DFT results

Y2NiSi2, slab cut parallel to the (001) plane, thickness ≈ 9 Å, indices referred to the ordered cell, Lu substituted for the outermost Y
functional: DFT (r2SCAN)
calculated band gap: 0.0 eV

MoW6Al in C2/m, No. 12
functional: hybrid DFT (HSE06)
calculated band gap: 0.0 eV

SiS (silicon monosulfide) in Cmc21, No. 36, atomically thin sheet, 4L
functional: HISS
remark: doubtful: the cells may differ in a second way, such as a distortion that only some of them made, so their differences needn't come from the stated change
calculated band gap: 1.2 eV

Ca3Au9Sn2 in C2/m, (010) surface, 10.4 Å film
functional: DFT-PBEsol
calculated band gap: 0.0 eV

(110) Fe5AlSi4 surface in P4/mmm, No. 123, film thickness 7.8 Å
functional: DFT (LDA)
calculated band gap: 0.0 eV

(110) BaCa2Sn surface in Cmcm, No. 63, film thickness 9.5 Å
functional: hybrid DFT (HSE06)
calculated band gap: 0.0 eV

La5CoAu2 in Pbam, (010) surface, 6.2 Å film
functional: hybrid DFT (HSE06)
calculated band gap: 0.0 eV

(001) beta-rubidium silanide surface, film thickness 13.2 Å
functional: hybrid DFT (HSE06)
calculated band gap: 3.1 eV

(100) LaPdSb2 surface in P4/nmm, No. 129, film thickness 9.0 Å
functional: HISS+SOC
calculated band gap: 0.0 eV

(010) Mn2TiSe4 surface in Cm, No. 8, film thickness 3.5 Å
functional: DFT-PBEsol
calculated band gap: 0.3 eV

(110) Sc3Zn2Ga surface in P4/mmm, No. 123, film thickness 7.0 Å
functional: HSEsol
calculated band gap: 0.0 eV

HfTi3As2P2 in P3m1, No. 156
functional: HSEsol
calculated band gap: 0.0 eV

Hf4C2SbAs in P-6m2, (11-20) surface, 8.4 Å film
functional: r²SCAN+D3(BJ)-ATM
calculated band gap: 0.0 eV

(111) Fe3Sn surface in Pm-3m, No. 221, film thickness 8.6 Å
functional: PBEsol+DMFT
calculated band gap: 0.0 eV

(001) AlSiP3 surface in Pnma, No. 62, film thickness 6.1 Å
functional: DFT (LDA)
calculated band gap: 1.1 eV

ZnSnF6 in R-3
functional: hybrid DFT (HSE06)
calculated band gap: 6.2 eV

Pb2ZnO2Cl2 in C2/m, No. 12, atomically thin sheet, thickness 1 layer
functional: TASK
calculated band gap: 4.9 eV

FeCo5 in P-62m, No. 189
functional: PBEsol+DMFT
calculated band gap: 0.0 eV

Cu8SiGe3 in I4mm, No. 107
functional: DFT (r2SCAN)
calculated band gap: 0.0 eV

(11-20) CsAcS2 surface in R3m, No. 160, film thickness 6.6 Å
functional: hybrid DFT (HSE06)
calculated band gap: 2.8 eV

Zr4NbPd3 in P4/mmm
functional: HSEsol
calculated band gap: 0.0 eV

Pt2NiAg, slab cut parallel to the (11-20) plane, ~8 Å thick, outermost Ag replaced by Zn
functional: hybrid DFT (HSE06)
calculated band gap: 0.0 eV

PtSSe in Cm, No. 8
functional: r²SCAN+D3(BJ)
calculated band gap: 0.3 eV

MoIr3Al2 in P4/mmm, (110) surface, 4.1 Å film
functional: hybrid DFT (HSE06)
calculated band gap: 0.0 eV